Simulation summary

rock salt AlN with Cr on 33.3% of the cation sites, stress-free, one quasi-random Al32Cr16N48 cell by DFT-LDA (remark: the same calculation in r2SCAN+rVV10 missed its lab check; a structure has almost no gap, so the k-mesh may be too coarse; a structure wasn't relaxed in its final electronic state; an electronic state is unsure; sensitive to the k-mesh or electronic state) → energy relative to the wurtzite phase -207.2 meV per formula unit
amorphous Ga2O3, Ga atom (with a share of the trapped electrons; neighbours O at 1.93, 1.96 and 2.09 Å; nearest metal Ga at 2.57 Å; 3.83 Å from the defect) at an O vacancy holding one H (charge -1; as H on metal; the missing O was bonded to 3 Ga; nearest metals Ga at 1.8 Å, Ga at 1.9 Å, Ga at 2.4 Å, Ga at 3.3 Å and Ga at 3.6 Å) by LAK on r²SCAN geometries (remark: such values missed their lab check; a learned potential made the glass; metals trap two of the electrons, and in HSE06 such forms are almost never as stable as charge +1) → quadrupole coupling C_Q of ⁷¹Ga -31.5 MHz, field-gradient asymmetry η 0.54